Calculated properties

NaSbTe2 (space group R-3m), neutral Te interstitial, 28-atom cell, from the pure elements / PET-OMat-S+D3(BJ) (machine-learned potential) / defect formation enthalpy ΔHf: 1.74 eV
VNbSe4 (space group P-6m2), neutral Nb vacancy, 24-atom cell / PBE+D3(BJ) / mean outward displacement of first-shell atoms from the defect site: -0.023 Å / greatest distance moved by any host atom: 0.070 Å
sodium cuprate(III) (space group C2/m, #12), (100) face, 5.7 Å thick / DFT-PBE / electron affinity χ: 5.09 eV
theta-TaN (space group P-6m2), (11-20) surface, 5.9 Å film / DFT-PBEsol / WF: 4.42 eV [experimental value: TaN (phase not stated): work function 4.3 eV (film, approximate, gate metal)]
I6 Pb2 Sn1 (space group P3m1, #156), substitutional Al impurity at the Pb site (site 2 of 2), 1 in every 8 substituted / vdW-DF-C09 (remark: doubtful) / total spin moment ms of the cell: 0.999 μB / maximum local spin moment: 0.434 μB
Ba1 F4 Sr1 (100) surface (space group Pmn2₁, #31), 6.0 Å thick / HSE06@PBE / VBM depth below vacuum: 8.96 eV
Pt1 Sc2 Zn1, (110) film, t ≈ 9 Å, outermost Sc atoms replaced with Mg / DFT-PBE / electronic density of states near the Fermi level (within about 0.2 eV): 0.513 states/eV per atom
In1 N4 Y3 (space group Cmmm, #65), neutral In vacancy defect, supercell size: 32 atoms, reference: pure elements / MACE-MPA-0 (machine-learned potential) / defect formation enthalpy ΔHf: 3.00 eV
α-quartz silica (0001) surface (space group P3₁21, #152), 7.4 Å thick / DFT-PBE / VBM depth below vacuum: 8.45 eV [experimental value: SiO2 (amorphous): ionisation energy 9.4 eV]
Re1 S4 Sn1 (space group P6̄m2, #187), substitutional Sb impurity at the S site (next to 3 Re), 1 in every 16 substituted / PBE+D3(BJ) / ΔE_sub: 0.34 eV
Al1 Ga2 In1 O6 (space group Cm, #8) / DFT-PBEsol / E_form: -2.08 eV/atom
In1 Sb1 Se3 (space group R3m, #160), sheet, 1L / PBE+D3(BJ) / cleaving energy: 0.40 J/m^2